When a free-standing 1.24 nm diameter [110] nanowire of TaP [I41md] (36 atoms per repeat, as Ta18P18, 300 K, current along the wire) is calculated with RPBE on rescaled r2SCAN geometries (remark: not checked against measurements; partly reconstructed from the ideal cut; the k-mesh may miscount a channel), the ballistic conductance (Fermi level shifted by -0.2 eV) is 5.14 G₀, the ballistic conductance (Fermi level shifted by -0.1 eV) is 4.68 G₀, the ballistic conductance (Fermi level shifted by +0.1 eV) is 3.76 G₀ and the ballistic conductance (Fermi level shifted by +0.2 eV) is 3.90 G₀.
We ran RPBE on rescaled r2SCAN geometries on an isolated [001] nanowire with a diameter of 0.45 nm, made of tetragonal titanium aluminide (TiAl) [No. 123] (indices of the four-atom cell, 4 atoms per repeat, as Al2Ti2, 300 K, current along the wire) (remark: not checked against measurements) and found that its ballistic conductance (Fermi level shifted by -0.2 eV) is 1.88 G₀, its ballistic conductance (Fermi level shifted by -0.1 eV) is 1.51 G₀, its ballistic conductance (Fermi level shifted by +0.1 eV) is 2.12 G₀ and its ballistic conductance (Fermi level shifted by +0.2 eV) is 3.65 G₀.
We ran r2SCAN on a free-standing 2.04 nm diameter [110] nanowire of Ag [Fm-3m] (55 atoms per repeat, 300 K, current along the wire) (remark: not checked against measurements; the k-mesh may miscount a channel) and found that its ballistic conductance (Fermi level shifted by -0.2 eV) is 37.3 G₀, its ballistic conductance (Fermi level shifted by -0.1 eV) is 38.4 G₀, its ballistic conductance (Fermi level shifted by +0.1 eV) is 36.6 G₀ and its ballistic conductance (Fermi level shifted by +0.2 eV) is 35.8 G₀.
When an isolated [2-1-10] nanowire with a diameter of 1.58 nm, made of hexagonal molybdenum phosphide (MoP) [No. 187] (44 atoms/cell, cell formula Mo22P22, 300 K, I ∥ wire axis) is calculated with r2SCAN (remark: not checked against measurements; magnetic here, unlike the bulk, perhaps spuriously; functionals differ widely on its moments; the k-mesh may miscount a channel), the ballistic conductance (Fermi level shifted by -0.2 eV) is 10.0 G₀, the ballistic conductance (Fermi level shifted by -0.1 eV) is 10.9 G₀, the ballistic conductance (Fermi level shifted by +0.1 eV) is 11.3 G₀ and the ballistic conductance (Fermi level shifted by +0.2 eV) is 10.7 G₀.
We ran PBEsol on a free-standing 0.85 nm diameter [0001] nanowire of Co [P63/mmc] (22 atoms per repeat, 300 K, current along the wire) (remark: not checked against measurements; a lower magnetic state may have been missed) and found that its ballistic conductance is 7.95 G₀, its ballistic conductance per cross-sectional area is 1.07 ×10¹⁵ S/m², its ratio to the bulk's ballistic conductance per area is 0.775, its ratio to the bulk's conductivity (at the same constant relaxation time) is 0.769 and its share of the ballistic conductance in the majority spin channel is 49 %.
When an isolated [111] nanowire with a diameter of 0.85 nm, made of cubic copper (Cu) [No. 225] (31 atoms per unit cell, T = 300 K, transport along the wire axis) is calculated with r2SCAN (remark: not checked against measurements), the ballistic conductance is 8.29 G₀, the ballistic conductance per cross-sectional area is 1.12 ×10¹⁵ S/m², the ratio to the bulk's ballistic conductance per area is 1.00 and the ratio to the bulk's conductivity (at the same constant relaxation time) is 0.582.
When an isolated [001] nanowire with a diameter of 0.62 nm, made of orthorhombic rhodium silicide (RhSi) [No. 62] (14 atoms/cell, cell formula Rh7Si7, 300 K, I ∥ wire axis) is calculated with PBEsol on rescaled r2SCAN geometries (remark: not checked against measurements), the ballistic conductance is 1.06 G₀, the ballistic conductance per cross-sectional area is 0.276 ×10¹⁵ S/m², the ratio to the bulk's ballistic conductance per area is 1.15 and the ratio to the bulk's conductivity (at the same constant relaxation time) is 1.68.
We ran PBEsol on rescaled r2SCAN geometries on an isolated [100] nanowire with a diameter of 0.65 nm, made of cubic tantalum metal (Ta) [No. 229] (6 atoms per unit cell, T = 300 K, transport along the wire axis) (remark: not checked against measurements) and found that its ballistic conductance (Fermi level shifted by -0.2 eV) is 6.52 G₀, its ballistic conductance (Fermi level shifted by -0.1 eV) is 7.02 G₀, its ballistic conductance (Fermi level shifted by +0.1 eV) is 8.01 G₀ and its ballistic conductance (Fermi level shifted by +0.2 eV) is 9.33 G₀.
We ran RPBE on rescaled r2SCAN geometries on a free-standing 1.14 nm diameter [2-1-10] nanowire of TaN [P-6m2] (28 atoms per repeat, as Ta14N14, 300 K, current along the wire) (remark: not checked against measurements) and found that its ballistic conductance is 5.79 G₀, its ballistic conductance per cross-sectional area is 0.429 ×10¹⁵ S/m², its ratio to the bulk's ballistic conductance per area is 10.4, its ratio to the bulk's conductivity (at the same constant relaxation time) is 10.4 and its share of the ballistic conductance in the majority spin channel is 51 %.
When a free-standing 0.8 nm diameter [110] nanowire of NbAs [I41md] (14 atoms per repeat, as Nb7As7, 300 K, current along the wire) is calculated with r2SCAN (remark: not checked against measurements; partly reconstructed from the ideal cut; another spin state competes), the ballistic conductance is 2.42 G₀, the ballistic conductance per cross-sectional area is 0.371 ×10¹⁵ S/m², the ratio to the bulk's ballistic conductance per area is 6.59 and the ratio to the bulk's conductivity (at the same constant relaxation time) is 4.37.
When an isolated [111] nanowire with a diameter of 0.47 nm, made of cubic tungsten (W) [No. 229] (3 atoms per unit cell, T = 300 K, transport along the wire axis) is calculated with PBEsol on rescaled r2SCAN geometries (remark: not checked against measurements; functionals differ widely on its moments), the ballistic conductance (Fermi level shifted by -0.2 eV) is 4.08 G₀, the ballistic conductance (Fermi level shifted by -0.1 eV) is 6.53 G₀, the ballistic conductance (Fermi level shifted by +0.1 eV) is 7.00 G₀ and the ballistic conductance (Fermi level shifted by +0.2 eV) is 6.98 G₀.
We ran RPBE on rescaled r2SCAN geometries on an isolated [100] nanowire with a diameter of 2.16 nm, made of cubic scandium trialuminide (Al3Sc) [No. 221] (88 atoms/cell, cell formula Al66Sc22, 300 K, I ∥ wire axis) (remark: not checked against measurements; the k-mesh may miscount a channel) and found that its ballistic conductance is 17.5 G₀, its ballistic conductance per cross-sectional area is 0.360 ×10¹⁵ S/m², its ratio to the bulk's ballistic conductance per area is 0.628 and its ratio to the bulk's conductivity (at the same constant relaxation time) is 0.356.
We ran RPBE on rescaled r2SCAN geometries on an isolated [111] nanowire with a diameter of 1.27 nm, made of cubic aluminum (Al) [No. 225] (55 atoms per unit cell, T = 300 K, transport along the wire axis) (remark: not checked against measurements) and found that its ballistic conductance is 9.90 G₀, its ballistic conductance per cross-sectional area is 0.585 ×10¹⁵ S/m², its ratio to the bulk's ballistic conductance per area is 0.401 and its ratio to the bulk's conductivity (at the same constant relaxation time) is 0.267.
When a free-standing 1.5 nm diameter [0001] nanowire of Os [P63/mmc] (54 atoms per repeat, 300 K, current along the wire) is calculated with PBEsol on rescaled r2SCAN geometries (remark: not checked against measurements; functionals differ widely on its moments; the k-mesh may miscount a channel), the ballistic conductance (Fermi level shifted by -0.2 eV) is 23.8 G₀, the ballistic conductance (Fermi level shifted by -0.1 eV) is 24.8 G₀, the ballistic conductance (Fermi level shifted by +0.1 eV) is 23.0 G₀ and the ballistic conductance (Fermi level shifted by +0.2 eV) is 27.0 G₀.
When an isolated [100] nanowire with a diameter of 1.68 nm, made of cubic iridium (Ir) [No. 225] (60 atoms per unit cell, T = 300 K, transport along the wire axis) is calculated with RPBE on rescaled r2SCAN geometries (remark: not checked against measurements; the k-mesh may miscount a channel), the ballistic conductance (Fermi level shifted by -0.2 eV) is 25.2 G₀, the ballistic conductance (Fermi level shifted by -0.1 eV) is 31.8 G₀, the ballistic conductance (Fermi level shifted by +0.1 eV) is 28.0 G₀ and the ballistic conductance (Fermi level shifted by +0.2 eV) is 31.4 G₀.
When an isolated [110] nanowire with a diameter of 0.93 nm, made of tetragonal niobium phosphide (NbP) [No. 109] (20 atoms/cell, cell formula Nb10P10, 300 K, I ∥ wire axis) is calculated with RPBE on rescaled r2SCAN geometries (remark: not checked against measurements; partly reconstructed from the ideal cut; functionals differ widely on its moments; the k-mesh may miscount a channel), the ballistic conductance is 4.85 G₀, the ballistic conductance per cross-sectional area is 0.548 ×10¹⁵ S/m², the ratio to the bulk's ballistic conductance per area is 8.01 and the ratio to the bulk's conductivity (at the same constant relaxation time) is 4.17.
We ran PBEsol on rescaled r2SCAN geometries on an isolated [100] nanowire with a diameter of 0.43 nm, made of cubic nickel disilicide (NiSi2) [No. 225] (6 atoms/cell, cell formula Ni2Si4, 300 K, I ∥ wire axis) (remark: not checked against measurements; partly reconstructed from the ideal cut; gapped, so only thermal carriers conduct and the value is very unsure) and found that its ballistic conductance is 0.0987 G₀, its ballistic conductance per cross-sectional area is 0.0526 ×10¹⁵ S/m², its ratio to the bulk's ballistic conductance per area is 0.0953 and its ratio to the bulk's conductivity (at the same constant relaxation time) is 0.0316.
We ran PBEsol on a free-standing 0.46 nm diameter [110] nanowire of CoAl [Pm-3m] (6 atoms per repeat, as Al3Co3, 300 K, current along the wire) (remark: not checked against measurements; partly reconstructed from the ideal cut) and found that its ballistic conductance is 2.00 G₀, its ballistic conductance per cross-sectional area is 0.917 ×10¹⁵ S/m², its ratio to the bulk's ballistic conductance per area is 2.10, its ratio to the bulk's conductivity (at the same constant relaxation time) is 2.44 and its share of the ballistic conductance in the majority spin channel is 75 %.
When an isolated [100] nanowire with a diameter of 1.17 nm, made of cubic ruthenium aluminide (RuAl) [No. 221] (24 atoms/cell, cell formula Al12Ru12, 300 K, I ∥ wire axis) is calculated with r2SCAN (remark: not checked against measurements; magnetic here, unlike the bulk, perhaps spuriously; functionals differ widely on its moments), the ballistic conductance is 13.9 G₀, the ballistic conductance per cross-sectional area is 1.01 ×10¹⁵ S/m², the ratio to the bulk's ballistic conductance per area is 0.794, the ratio to the bulk's conductivity (at the same constant relaxation time) is 0.613 and the share of the ballistic conductance in the majority spin channel is 45 %.
When an isolated [100] nanowire with a diameter of 0.47 nm, made of cubic ruthenium monosilicide (RuSi) [No. 221] (4 atoms/cell, cell formula Ru2Si2, 300 K, I ∥ wire axis) is calculated with PBEsol + non-self-consistent spin-orbit coupling on rescaled r2SCAN geometries (remark: not checked against measurements), the ballistic conductance (Fermi level shifted by -0.2 eV) is 2.96 G₀, the ballistic conductance (Fermi level shifted by -0.1 eV) is 3.04 G₀, the ballistic conductance (Fermi level shifted by +0.1 eV) is 3.06 G₀ and the ballistic conductance (Fermi level shifted by +0.2 eV) is 3.66 G₀.
We ran PBEsol + non-self-consistent spin-orbit coupling on rescaled r2SCAN geometries on an isolated [111] nanowire with a diameter of 0.49 nm, made of cubic niobium metal (Nb) [No. 229] (3 atoms per unit cell, T = 300 K, transport along the wire axis) (remark: not checked against measurements; functionals differ widely on its moments) and found that its ballistic conductance (Fermi level shifted by -0.2 eV) is 3.57 G₀, its ballistic conductance (Fermi level shifted by -0.1 eV) is 3.13 G₀, its ballistic conductance (Fermi level shifted by +0.1 eV) is 4.72 G₀ and its ballistic conductance (Fermi level shifted by +0.2 eV) is 3.39 G₀.
We ran PBEsol on rescaled r2SCAN geometries on an isolated [001] nanowire with a diameter of 0.64 nm, made of orthorhombic dinickel silicide (Ni2Si) [No. 62] (21 atoms/cell, cell formula Ni14Si7, 300 K, I ∥ wire axis) (remark: not checked against measurements; very sensitive to the Fermi level) and found that its ballistic conductance (Fermi level shifted by -0.2 eV) is 3.50 G₀, its ballistic conductance (Fermi level shifted by -0.1 eV) is 2.78 G₀, its ballistic conductance (Fermi level shifted by +0.1 eV) is 3.46 G₀ and its ballistic conductance (Fermi level shifted by +0.2 eV) is 2.71 G₀.
When an isolated [010] nanowire with a diameter of 0.8 nm, made of orthorhombic nickel monosilicide (NiSi) [No. 62] (14 atoms/cell, cell formula Ni7Si7, 300 K, I ∥ wire axis) is calculated with RPBE on rescaled r2SCAN geometries (remark: not checked against measurements; partly reconstructed from the ideal cut; functionals differ widely on its moments; its moments gain little, and may vanish with more k-points), the ballistic conductance is 4.42 G₀, the ballistic conductance per cross-sectional area is 0.666 ×10¹⁵ S/m², the ratio to the bulk's ballistic conductance per area is 1.18 and the ratio to the bulk's conductivity (at the same constant relaxation time) is 0.749.
We ran RPBE on rescaled r2SCAN geometries on a free-standing 0.63 nm diameter [001] nanowire of MoSi2 [I4/mmm] (18 atoms per repeat, as Mo6Si12, 300 K, current along the wire) (remark: not checked against measurements) and found that its ballistic conductance is 4.54 G₀, its ballistic conductance per cross-sectional area is 1.12 ×10¹⁵ S/m², its ratio to the bulk's ballistic conductance per area is 8.61 and its ratio to the bulk's conductivity (at the same constant relaxation time) is 5.90.
We ran RPBE on rescaled r2SCAN geometries on a free-standing 0.57 nm diameter [111] nanowire of RhAl [Pm-3m] (10 atoms per repeat, as Al5Rh5, 300 K, current along the wire) (remark: not checked against measurements) and found that its ballistic conductance (Fermi level shifted by -0.2 eV) is 1.98 G₀, its ballistic conductance (Fermi level shifted by -0.1 eV) is 1.86 G₀, its ballistic conductance (Fermi level shifted by +0.1 eV) is 2.77 G₀ and its ballistic conductance (Fermi level shifted by +0.2 eV) is 2.84 G₀.
When a free-standing 0.47 nm diameter [100] nanowire of Au [Fm-3m] (4 atoms per repeat, 300 K, current along the wire) is calculated with RPBE on rescaled r2SCAN geometries (remark: not checked against measurements), the ballistic conductance (Fermi level shifted by -0.2 eV) is 2.94 G₀, the ballistic conductance (Fermi level shifted by -0.1 eV) is 2.99 G₀, the ballistic conductance (Fermi level shifted by +0.1 eV) is 3.00 G₀ and the ballistic conductance (Fermi level shifted by +0.2 eV) is 3.02 G₀.
We ran r2SCAN on an isolated [110] nanowire with a diameter of 1.27 nm, made of cubic molybdenum (Mo) [No. 229] (36 atoms per unit cell, T = 300 K, transport along the wire axis) (remark: not checked against measurements; the k-mesh may miscount a channel) and found that its ballistic conductance (Fermi level shifted by -0.2 eV) is 7.85 G₀, its ballistic conductance (Fermi level shifted by -0.1 eV) is 9.40 G₀, its ballistic conductance (Fermi level shifted by +0.1 eV) is 12.6 G₀ and its ballistic conductance (Fermi level shifted by +0.2 eV) is 11.0 G₀.
We ran RPBE on rescaled r2SCAN geometries on an isolated [100] nanowire with a diameter of 1.48 nm, made of tetragonal copper dialuminide (CuAl2) [No. 140] (72 atoms/cell, cell formula Al48Cu24, 300 K, I ∥ wire axis) (remark: not checked against measurements; partly reconstructed from the ideal cut; the k-mesh may miscount a channel) and found that its ballistic conductance (Fermi level shifted by -0.2 eV) is 10.9 G₀, its ballistic conductance (Fermi level shifted by -0.1 eV) is 12.6 G₀, its ballistic conductance (Fermi level shifted by +0.1 eV) is 11.4 G₀ and its ballistic conductance (Fermi level shifted by +0.2 eV) is 10.6 G₀.
We ran PBEsol on rescaled r2SCAN geometries on an isolated [100] nanowire with a diameter of 0.55 nm, made of orthorhombic titanium disilicide (TiSi2) [No. 63] (6 atoms/cell, cell formula Ti2Si4, 300 K, I ∥ wire axis) (remark: not checked against measurements; very sensitive to the Fermi level) and found that its ballistic conductance (Fermi level shifted by -0.2 eV) is 4.12 G₀, its ballistic conductance (Fermi level shifted by -0.1 eV) is 3.54 G₀, its ballistic conductance (Fermi level shifted by +0.1 eV) is 1.97 G₀ and its ballistic conductance (Fermi level shifted by +0.2 eV) is 2.60 G₀.
When an isolated [100] nanowire with a diameter of 1.04 nm, made of cubic cobalt disilicide (CoSi2) [No. 225] (36 atoms/cell, cell formula Co12Si24, 300 K, I ∥ wire axis) is calculated with r2SCAN (remark: not checked against measurements; magnetic here, unlike the bulk, perhaps spuriously), the ballistic conductance (Fermi level shifted by -0.2 eV) is 2.83 G₀, the ballistic conductance (Fermi level shifted by -0.1 eV) is 3.62 G₀, the ballistic conductance (Fermi level shifted by +0.1 eV) is 2.25 G₀ and the ballistic conductance (Fermi level shifted by +0.2 eV) is 2.56 G₀.
When an isolated [110] nanowire with a diameter of 0.74 nm, made of cubic platinum (Pt) [No. 225] (8 atoms per unit cell, T = 300 K, transport along the wire axis) is calculated with r2SCAN on rescaled PBEsol geometries (remark: not checked against measurements; functionals differ widely on its moments; another spin state competes), the ballistic conductance is 7.72 G₀, the ballistic conductance per cross-sectional area is 1.36 ×10¹⁵ S/m², the ratio to the bulk's ballistic conductance per area is 0.669, the ratio to the bulk's conductivity (at the same constant relaxation time) is 0.553 and the share of the ballistic conductance in the majority spin channel is 37 %.
We ran PBEsol on rescaled r2SCAN geometries on a free-standing 1.47 nm diameter [100] nanowire of IrAl [Pm-3m] (38 atoms per repeat, as Al19Ir19, 300 K, current along the wire) (remark: not checked against measurements) and found that its ballistic conductance (Fermi level shifted by -0.2 eV) is 14.9 G₀, its ballistic conductance (Fermi level shifted by -0.1 eV) is 14.1 G₀, its ballistic conductance (Fermi level shifted by +0.1 eV) is 15.1 G₀ and its ballistic conductance (Fermi level shifted by +0.2 eV) is 15.0 G₀.